Simulation summary

Formula & Symmetry & Case & Method & Remark & Result \\
\hline
wurtzite GaN & P63mc & vacancy of Ga next to a vacancy of N, net spin 1 μB at charge +3 and 2 μB at charge +2 & DD-r²SCAN & the spin is unsure; may be a broken-symmetry spin state; such values missed their lab check & E_em^vert (e⁻ capture, initial q = +3) 2.74 eV; vertical photoionization energy for hole emission from charge state +3 0.95 eV \\
zinc-blende Si0.5Ge0.5 & - & point defect Se_Si, an ordered alloy, net spin 1 μB at charge +1 and 0 μB at charge 0 & HISS & such values missed their lab check & E_em^vert (e⁻ capture, initial q = +1) 0.28 eV; vertical electron photoionization energy of the defect in charge state 0 0.33 eV; photon energy of vertical emission on hole capture at charge 0, if radiative 1.02 eV; vertical photoionization energy for hole emission from charge state +1 1.07 eV \\
β-silicon nitride & - & point defect V_Si, net spin 0 μB at charge -2 and 1 μB at charge -3 & DD-r²SCAN & a lower electronic state was found; such values missed their lab check & E_em^vert (e⁻ capture, initial q = -2) 0.28 eV; vertical electron photoionization energy of the defect in charge state -3 6.09 eV; photon energy of vertical emission on hole capture at charge -3, if radiative 0.86 eV; vertical photoionization energy for hole emission from charge state -2 6.67 eV \\
monoclinic zirconia & P21/c, #14 & point defect Mo_Zr, net spin 0 μB at charge +2 and 1 μB at charge +1 & hybrid DFT (HSE06) & such energies were too low in their lab check & E_em^vert (e⁻ capture, initial q = +2) 2.20 eV; vertical electron photoionization energy of the defect in charge state +1 4.09 eV \\
alpha-quartz SiO2 & P3221 & Te on O's site, net spin 1 μB at charge +3 and 2 μB at charge +2 & DFT (r2SCAN) & it has rearranged away from the named sites; a lower electronic state was found; an unsure charge correction; one charge would lose its carrier to a band; such energies were too low in their lab check & E_em^vert (e⁻ capture, initial q = +3) 4.64 eV; vertical photoionization energy for hole emission from charge state +3 1.97 eV \\
monoclinic hafnium oxide & P21/c, #14 & point defect Cu_i, net spin 1 μB at charge +2 and 0 μB at charge +1 & DD-r²SCAN & such values missed their lab check & E_em^vert (e⁻ capture, initial q = +2) 2.04 eV; vertical electron photoionization energy of the defect in charge state +1 5.52 eV \\
4H-silicon carbide & - & Cl_C-V_C, on the quasi-cubic site of C and the quasi-cubic site of C, net spin 0 μB at charge +3 and 1 μB at charge +2, in a metastable form at charge +3 & HISS & such values missed their lab check & E_em^vert (e⁻ capture, initial q = +3) 1.72 eV; vertical electron photoionization energy of the defect in charge state +2 3.05 eV; photon energy of vertical emission on hole capture at charge +2, if radiative 0.63 eV; vertical photoionization energy for hole emission from charge state +3 1.96 eV \\
IGZO (InGaZnO4) & P2/m, #10 & N_O-V_O, with its cations ordered, on the O site with 2 Ga + 2 Zn neighbours at a mean 2.03 Å and the O site with 3 In + 1 Zn neighbours at a mean 2.12 Å, net spin 1 μB at charge +2 and 0 μB at charge +1, in a metastable form at charge +1 & hybrid DFT (HSE06) & the pair isn't bound at some charges; such energies were too low in their lab check & E_em^vert (e⁻ capture, initial q = +2) 0.46 eV; vertical electron photoionization energy of the defect in charge state +1 2.62 eV; photon energy of vertical emission on hole capture at charge +1, if radiative 0.40 eV; vertical photoionization energy for hole emission from charge state +2 2.56 eV \\
ordered Hf0.5Zr0.5O2 & Pc, #7 & point defect Mn_Hf, net spin 2 μB at charge +1 and 3 μB at charge 0 & DD-r²SCAN & the spin is unsure; may be a broken-symmetry spin state; the host also self-traps holes; such values missed their lab check & photon energy of vertical emission on hole capture at charge 0, if radiative 0.11 eV; vertical photoionization energy for hole emission from charge state +1 2.50 eV \\
c-silicon & - & point defect Bi_Si, net spin 0 μB at charge +1 and 1 μB at charge 0 & HISS & depends on the cell's size; such values missed their lab check & photon energy of vertical emission on hole capture at charge 0, if radiative 1.39 eV; vertical photoionization energy for hole emission from charge state +1 1.41 eV \\
CuAu-I ordered GaInAs2 & No. 115 & Tc-on-Ga substitution, N↑ − N↓ equivalent to 1 μB at q = +1 and 0 μB at q = 0 & DD-r²SCAN & such values missed their lab check & E_em^vert (e⁻ capture, initial q = +1) 0.25 eV; vertical electron photoionization energy of the defect in charge state 0 0.39 eV; photon energy of vertical emission on hole capture at charge 0, if radiative 0.26 eV; vertical photoionization energy for hole emission from charge state +1 0.40 eV \\
β-gallium oxide & - & point defect N_i, net spin 0 μB at charge +3 and 1 μB at charge +2, in a metastable form at charge +3 & DD-r²SCAN & the same atoms are lower as another defect; such values missed their lab check & E_em^vert (e⁻ capture, initial q = +3) 2.05 eV; vertical electron photoionization energy of the defect in charge state +2 5.43 eV \\
zinc-blende gallium phosphide & - & point defect Au_Ga, net spin 3 μB at charge +1 and 2 μB at charge 0 & DD-r²SCAN & the spin is unsure; such values missed their lab check & E_em^vert (e⁻ capture, initial q = +1) 2.07 eV; vertical photoionization energy for hole emission from charge state +1 0.29 eV \\